Calculated properties

With r2SCAN meta-GGA, we obtain for tetragonal ordered Si0.5Sn0.5 [I-4m2, No. 119] a density of states within about 0.2 eV of the Fermi energy of 0.383 states/eV per atom and a Fermi-surface average of v_F of 12.76 10⁵ m/s. Calculations on rhombohedral Co3NiGeSi3 [R3, No. 146] (same cell size and shape as Co3PtGeSi3) with DFT (PBE) yield a calculated VBM–CBM gap of 0.00 eV. Calculations on tetragonal YFe2Si2 [I4/mmm, No. 139] with r2SCAN meta-GGA (remark: doubtful: it includes the strain energy of another functional's geometry) yield an E_form of -0.51 eV atom⁻¹. With DFT (PBE), we obtain for CoAuCu2Sn4 [P2/m] (-3% biaxial strain in the (001) plane) a density of states within about 0.2 eV of the Fermi energy of 0.497 states/eV per atom. Calculations on TlCl [Pm-3m] with DFT (PBEsol) yield an E_form of -0.96 eV atom⁻¹. When it is measured, the formation enthalpy is -204.1 kJ/mol (298 K). Calculations on B2 RhAl [Pm-3m] with DFT (PBE) yield a V/N of 13.6 Å³ per atom. Calculations on TlBr [Fm-3m] (on the lattice of TlI) with DFT (PBE) yield a Poisson's ratio ν_H in the Hill approximation of 0.248, a polycrystalline P-wave velocity of 1.569 km s⁻¹, a transverse sound velocity v_t of the polycrystalline aggregate of 0.909 km s⁻¹ and a θ_D from elastic constants of 84.49 K. Experimentally, unstrained TlBr (CsCl type, Pm-3m) has a longitudinal speed of sound of 2.139 km/s (single crystal, 300 K, Hill average of single-crystal constants, ultrasonic pulse) and a transverse speed of sound of 1.096 km/s (single crystal, 298 K, Hill average of single-crystal constants, ultrasonic pulse). Experimentally, unstrained TlBr (Pm-3m) has a Poisson's ratio of 0.33 and a Debye temperature of 114 K (from elastic constants). With WC, we obtain for orthorhombic Zr3GeO8 [Cmmm, No. 65] (remark: doubtful: it includes the strain energy of another functional's geometry) an E_form of -2.98 eV atom⁻¹. Calculations on tetragonal BaTiO3 (biaxially strained by +2% in the (001) plane, cell otherwise fixed) with PET-OMat-S (machine-learned potential) yield a total energy per atom referenced to zero strain of 11.36 meV per atom and a mean in-plane stress (negative in compression) of 6.379 GPa. With DFT (PBEsol), we obtain for tetragonal ZnLaScO4 [I4mm, No. 107] an electron effective mass of 0.66 m_e. Calculations on a sheet of Re2SSe3 with r2SCAN meta-GGA (remark: doubtful: the cells may differ in a second way, such as a distortion that only some of them made, so their differences needn't come from the stated change) yield a density of states within about 0.2 eV of the Fermi energy of 0.263 states/eV per atom and an average in-plane Young's modulus of the sheet of 108.8 N/m. With r2SCAN meta-GGA, we obtain for orthorhombic MgCeLuGe2 [Cmmm, No. 65] (remark: doubtful: it includes the strain energy of another functional's geometry) an E_form of -0.75 eV atom⁻¹.